DFT results

formula & space group & case & functional & remark & γ_surf [J m⁻²] \\
\hline
(010)-oriented HfTiO₄ surface & P2₁2₁2 & film 5.1 angstroms in thickness & TPSS & doubtful: it includes the strain energy of another functional's geometry & 1.14 \\
RuNiSi4 & P4/mmm & (101) surface, 15.9 Å film & PET-OMAD-S (machine-learned potential) & doubtful: the cells may differ in a second way, such as a distortion that only some of them made, so their differences needn't come from the stated change & 1.30 \\
zircon-type ScPO4 & I41/amd & (110) surface, 7.0 Å film & r²SCAN+rVV10 & doubtful: it includes the strain energy of another functional's geometry & 1.24 \\
(001)-oriented AgP₂ surface & P2₁/c & film 14.2 angstroms in thickness & GGA-PBE & doubtful: it includes the strain energy of another functional's geometry & 0.96 \\
(110)-oriented NbP surface & I4₁md & film 4.7 angstroms in thickness & GGA-PBEsol & - & 2.30 \\
(010)-oriented Al₃GaP₄ surface & Cm & film 7.7 angstroms in thickness & GGA-PBEsol & - & 0.86 \\
C49 TiSi2 & Cmcm & (001) surface, 5.3 Å film & SevenNet-0 (machine-learned potential) & - & 1.52 \\
(010)-oriented PdNiGeSi surface & Pmc2₁ & film 17.7 angstroms in thickness & LDA & - & 1.92 \\